First-principles data

Compound & Space group & Case & Functional & Result \\
\hline
TaPtS$_{4}$ & P2/m & under an applied pressure of 1.5 GPa & LDA & electronic density of states near the Fermi level (within about 0.2 eV) 0.539 states/eV per atom \\
LuTi$_{5}$ & P6/mmm & - & LDA (VWN) & electronic density of states near the Fermi level (within about 0.2 eV) 1.966 states/eV per atom \\
PtIr & P$\bar{3}$m1 & - & GGA-PBEsol & electronic density of states near the Fermi level (within about 0.2 eV) 1.295 states/eV per atom; mean Fermi speed 4.030 10⁵ m/s; ħω_p (directional average) 7.225 eV; intraband plasma energy for polarisation parallel to the basal plane 7.545 eV; Drude plasma frequency for light polarized along c 6.537 eV; product of resistivity and electron mean free path, averaged over directions 5.198 10⁻¹⁶ Ω m² \\
MoN & P$\bar{6}$2m & - & LDA & electronic density of states near the Fermi level (within about 0.2 eV) 0.814 states/eV per atom \\